Calculated properties

[r2SCAN+D4] Se2 Te1 Zn3 in Cc: hole effective mass (harmonic mean over directions) = 0.303 m0
[r2SCAN+rVV10] Bi3 Ga2 Sb1 Te9 in Cm: hole effective mass (harmonic mean over directions) = 0.378 m0
[PBEsol] Al1 Ga1 Nb2 O8 in Cm (remark: doubtful): hole effective mass (harmonic mean over directions) = 2.679 m0
[rVV10] Co1 Mo1 O6 Te1 in P2_12_12, atomically thin sheet, 2 monolayers (remark: not the ground state): hole effective mass (harmonic mean over directions) = 8.367 m0, highest spin magnetic moment among all atomic sites = 2.558 μB
[r2SCAN] Al1 Ga3 Ge2 Mg2 N8 in Cm (remark: doubtful): hole effective mass (harmonic mean over directions) = 0.743 m0
[r2SCAN] Cl1 Cs2 N3 in P4/mbm (remark: doubtful): hole effective mass (harmonic mean over directions) = 2.766 m0
[HSE06] C3 Co1 N1 P2 Sr3 in Pm (remark: doubtful): hole effective mass (harmonic mean over directions) = 1.207 m0
[LDA] WMoTe4 in Cmm2: hole effective mass (harmonic mean over directions) = 1.624 m0